Compound  Space group  Case  Method  Remark  Result
CaZnTa2N2O4  I-42m  -  r2SCAN50  doubtful: it includes the strain energy of another functional's geometry  energy of mixing from CaTaNO2 and ZnTaNO2 in the I4/mcm structure -0.830 meV/atom
Cs5CuSb2  R-3m  -  SevenNet-0 (machine-learned potential)  -  shear modulus (Hill average) 7.55 GPa; Young's modulus (Hill average) 19.62 GPa; elastic constant C11 24.07 GPa; elastic constant C12 10.15 GPa; elastic constant C13 11.64 GPa; elastic constant C33 33.93 GPa
BaCuBiTe3  P21/m  -  r2SCAN  -  volume 34 Å³/atom
SrGeN2  I-42d  neutral antisite germanium on the strontium sublattice (Ge_Sr), calculated in a cell of 32 atoms  RS-DDH  -  computed widest gap near the Fermi level 2.784 eV; computed gap between filled and empty levels 2.784 eV
Pb2As3O6Br  P21/m  -  HSE06  -  computed widest gap near the Fermi level 4.434 eV; computed gap between filled and empty levels 4.434 eV
TaSn2S2Se4  P3m1  neutral selenium vacancy (V_Se) (site 2 of 4), calculated in a cell of 36 atoms  r2SCAN+D3(BJ)  -  density of states within about 0.4 eV of the Fermi level 0.248 states/eV per atom
O3-cobalt(IV) oxide  -  -  rVV10  -  computed band gap 0.0 eV
Ta3B2  P4/mbm  iridium at the tantalum position (Ir_Ta) (6-fold site), 1 out of 18  rMS-RPBEl  -  density of states within about 0.4 eV of the Fermi level 0.284 states/eV per atom